Computed values

Crystal, Case, Method, Remark, Result
interstitial H near the interfaces of the ZrO2/SiO2 stack on Si(001), "0.3 Å into the amorphous SiO2 from interface 4, the lower (001) face of Si against SiO2, bonded to 1 O at charge +1, bonded to 1 Si at charge -1", hybrid DFT (HSE06), one site in one model; its depth differs with its charge, "M_tot (spin) for charge state +1 0.00 Bohr magnetons; d_min of the H atom (bond to O, q = +1) 0.969 Å; IAO partial charge on H (charge state +1) 0.39 e"
the gas-phase protolysis Sc(Me-amd)3 + CH3OH → Sc(Me-amd)2(CH3O) + HMe-amd, "HMe-amd: N,N'-dimethylacetamidine, Me-amd: N,N'-dimethylacetamidinate", transition-state theory with Eckart tunneling on ωB97M-V//ωB97X-D3(BJ), "this method missed its lab check on rates; overstated, as the saddle lies below the reactants", "log10 P_rxn (per collision, T = 100 °C, high-pressure limit) -0.5; log10 P_rxn (per collision, T = 200 °C, high-pressure limit) -1.7; log10 P_rxn (per collision, T = 300 °C, high-pressure limit) -2.5; log10 P_rxn (per collision, T = 400 °C, high-pressure limit) -3.1"
(0001) face of beta-Si3N4 carrying 6.0 NH2 sites and 6.0 NH sites per nm², "band of the antisymmetric N-H stretch of weakly hydrogen-bonded NH2 bonded to Si (one mode per cell) at the reacting site before the step N-HfCl(NH2)2* + NH3 → N-Hf(NH2)3* + HCl (earlier: HfCl4 binds at N-H and loses Cl as HCl, then NH3 replaces the grafted group's Cl with NH2, releasing HCl (twice)), 1.5 nm² cell", rev-vdW-DF2, -, average length of the bonds undergoing the stretching vibration 1.021 Å
V_O near the a-ZrO2/a-Al2O3 interface, "0.6 Å into the amorphous ZrO2 from interface 1, at a site bonded to 3 Zr, Fermi level at the VBM of amorphous ZrO2, against O2 molecules", hybrid DFT (HSE06), one site in one model; not converged with the cell's size; not checked against measurements, formation energy (q = +1) 1.68 eV
a-GaZnO (Ga:Zn = 5:1), "Ga atom (with a share of the trapped electrons; neighbours O at 1.84, 1.89 and 1.92 Å; nearest metal Ga at 2.38 Å; 2.28 Å from the defect) at interstitial H (charge -1; as a hydroxyl; nearest metals Ga at 2.3 Å, Ga at 2.4 Å, Ga at 2.6 Å, Ga at 2.7 Å and Zn at 3.1 Å)", HSE06 ΔSCF on r2SCAN geometries, "not checked against measurements; a learned potential made the glass; metals trap two of the electrons; without the cell's charged background, about 0.2 eV higher per unit of positive charge", Ga 2p binding energy relative to the average for gallium in the defect-free film -0.70 eV
"Si0.5Ge0.5(100) surface with OH on the dimer Si and H on the dimer Ge, in a zigzag pattern along each row", "band of the antisymmetric deformation of CH3 bonded to Si (6 modes per cell) at the reacting site after the step O-H* + SiMe3(NMe2) → O-SiMe3* + HNMe2, 1.2 nm² cell", DFT-PBEsol, not checked against measurements; one random arrangement of the alloy; the product may have lower forms, infrared intensity per cell for polarization perpendicular to the surface 12 km/mol
a-InZnO (In:Zn = 2:1), "O atom (bonded to 4 In; 3.03 Å from the defect) at interstitial H (charge -1; as a hydroxyl; nearest metals Zn at 2.5 Å, In at 2.5 Å, Zn at 2.5 Å, In at 2.9 Å and Zn at 3.1 Å)", LAK on r2SCAN geometries, "such values missed their lab check; a learned potential made the glass; it may ionize in a larger cell; metals trap two of the electrons, and in HSE06 such forms are almost never as stable as charge +1", oxygen-17 quadrupolar coupling C_Q 1.19 MHz
"Br-adsorbed Rh(100) (θ = 13.9 Br/nm², initially adsorbate-free surface)", 1.15 nm² cell, rev-vdW-DF2//r2SCAN+rVV10, "a rebuilt layer, which a real surface needn't reach; its electronic state is in doubt; r2SCAN+rVV10 missed its lab check on level shifts", "electronic work function 5.64 eV; work-function difference, modified minus unmodified surface 0.26 eV"